Computed values

SevenNet-0 (machine-learned potential) gives the point defect F_O in rutile SnO2 ((001)-oriented, in-plane biaxial strain of +2%, 1 of 16 sites doped) a substitution energy of -0.12 eV.
HSE06@PBE gives the (010) facet of GaAl3PAs3 (Cm, #8) (10.0 Å thick layer) an ionization potential of 5.72 eV.